When RuNF₂ (space group P2₁/c) is calculated with PET-MAD, harmonic, on a structure that the potential relaxed and DFT didn't, the lowest optical phonon at Γ (negative if imaginary) by a learned potential is 93 cm⁻¹, the highest phonon at Γ without the LO shift by a learned potential is 2140 cm⁻¹, the lowest phonon among the waves that double the cell (negative if imaginary) by a learned potential is 56 cm⁻¹, the most imaginary phonon (negative, or 0 if there is none) by a learned potential is 0 cm⁻¹, the top of the phonon spectrum by a learned potential is 2141 cm⁻¹ and the mean phonon frequency by a learned potential is 384 cm⁻¹.
We ran PET-MAD, harmonic, on a structure that the potential relaxed and DFT didn't on SrAu₅Al₂As (space group Pmmn) and found that its lowest optical phonon at Γ (negative if imaginary) by a learned potential is 14 cm⁻¹, its highest phonon at Γ without the LO shift by a learned potential is 292 cm⁻¹, its lowest phonon among the waves that double the cell (negative if imaginary) by a learned potential is 6 cm⁻¹, its most imaginary phonon (negative, or 0 if there is none) by a learned potential is 0 cm⁻¹, its top of the phonon spectrum by a learned potential is 312 cm⁻¹ and its mean phonon frequency by a learned potential is 118 cm⁻¹.